compound & symmetry & functional & result \\
\hline
Ag$_{3}$Au$_{6}$Ga & #11 & r2SCAN & Ag 4d electron count per atom (filled states) 9.9; occupied Ag 4d band center relative to the Fermi level -4.58 eV; Au 5d electron count per atom (filled states) 9.7; occupied Au 5d band center relative to the Fermi level -4.54 eV; Ga 4s electron count per atom (filled states) 1.4; occupied Ga 4s band center relative to the Fermi level -6.73 eV \\
Na$_{3}$Ga(HPO$_{4}$)(PO$_{4}$)(OH) & #12 & r2SCAN & Ga 4s electron count per atom (filled states) 0.5; occupied Ga 4s band centre relative to the VBM -7.23 eV; Ga 4p electron count per atom (filled states) 0.8; occupied Ga 4p band centre relative to the VBM -5.16 eV; H 1s electron count per atom (filled states) 0.3; occupied H 1s band centre relative to the VBM -7.14 eV \\